Q: What does r2SCAN+rVV10 give for Co at the coincidence interface between Ir(111) and bilayer graphene (1 solute atom/0.83 nm², supercell matching 13:16 surface cells, rotation θ = 13.9°, ε(graphene) = -0.5%, -0.5%) (remark: not checked against measurements; an idealized interface, with no sites tried inside the graphene)?
A: The free-surface segregation energy from a substitutional site in bulk Ir (negative if bound) (solute on the Ir fracture surface) is -0.33 eV.

Task: estimate the DFT-r2SCAN result for F at the coincidence interface of Ir(111) with N-terminated wurtzite AlN(000-1) (one solute atom per 0.77 nm², matched at 4:3 surface cells, rotated by 30°, AlN strained by 1% and 1%) (remark: not checked against measurements; an idealized interface, with no sites tried inside the AlN; a lower, rearranged form isn't counted; a lower, rearranged form on a fracture surface isn't counted; the fracture surfaces are metastable; includes a transfer of charge that parted faces wouldn't have).
Answer: free-surface segregation energy from a substitutional site in bulk Ir (negative if bound) (solute on the AlN fracture surface) -4.17 eV

Q: What does DFT-r2SCAN give for fcc Ir symmetric tilt Σ5 (310)/[001] GB with Sn solute (solute coverage of one atom per 0.94 nm²) (remark: not checked against measurements)?
A: The free-surface segregation energy from a substitutional site in bulk Ir (negative if bound) (solute left where the cleavage finds it) is -2.46 eV.

Q: What does DFT-r2SCAN give for Ni at the Ir(111)/3C-SiC(111) coincidence interface with Si-terminated SiC (area per solute 0.77 nm², supercell with 4:3 surface cells, rotation angle 30°, in-plane strains in SiC of 1.9% and 1.9%) (remark: not checked against measurements; an idealized interface, with no sites tried inside the SiC; the conductor would break within itself first; includes a transfer of charge that parted faces wouldn't have)?
A: The free-surface segregation energy from a substitutional site in bulk Ir (negative if bound) (solute on the SiC fracture surface) is 0.09 eV.